Calculated properties

Task: estimate the DFT (PBE) result for L10 NiZn (ε$_{biax}$ = -0.8% in the (001) plane).
Answer: strain component in the direction normal to (001) 1.268 %

Q: What does RPBE give for Tl$_9$Sb$_2$AsS$_9$ [P3m1, No. 156] (ε$_{biax}$ = +2% in the (11$\bar{2}$0) plane) (remark: doubtful)?
A: The hole eff. mass (directional harmonic avg.) is 1.558 m0.

Task: estimate the DFT (PBEsol) result for ordered Al$_{0.75}$Ga$_{0.25}$N [Pm$\bar{3}$m, No. 221] (ε$_{biax}$ = +0.75% in the (001) plane).
Answer: total (electronic + ionic) dielectric constant 25

Q: What does DFT (LDA) give for GeSi2 [P-3m1] (remark: without LO-TO splitting)?
A: The highest phonon wavenumber at q = 0 (without LO–TO splitting) is 501 cm⁻¹.

Task: estimate the DFT (LDA) result for δ-dinickel silicide.
Answer: density of states N(E) averaged over approximately E$_F$ ± 0.4 eV 0.410 states/eV per atom

Q: What does PET-MAD-S 1.6 (machine-learned potential) give for ordered AlAs$_{0.25}$Sb$_{0.75}$ [P$\bar{4}$m2, No. 115]?
A: The C$_{44}$ is 41.11 GPa.

Task: estimate the rigid-ion Morse (force field) result for Ba2ZrSnO6 [I4/m].
Answer: V/N 14 Å³ per atom

Q: What does DFT (PBEsol) give for a sheet of AlN?
A: The softest optical mode frequency at q = 0 (negative if unstable) is 413.3 cm⁻¹.

Q: What does DFT (PBE) give for Ga$_2$Al$_3$P$_2$As$_3$ [R3m, No. 160]?
A: The computed E$_g$ is 1.0 eV.

Q: What does SevenNet-l3i5 (machine-learned potential) give for Pd$_3$Ga$_2$Sn$_2$ [Cm, No. 8]?
A: The ΔE$_f$ is -0.5 eV/atom.

Task: estimate the DFT (PBEsol) result for Hf3Ta2 [P3m1].
Answer: cell parameter a 3.039 Å, cell length c 25.10 Å, theoretical density 14.85 g/cm3 and mean nearest-neighbour distance 3.029 Å

Q: What does DFT (PBEsol) give for Mg4As2Se [P-6m2]?
A: The ΔE$_f$ is -0.6 eV/atom.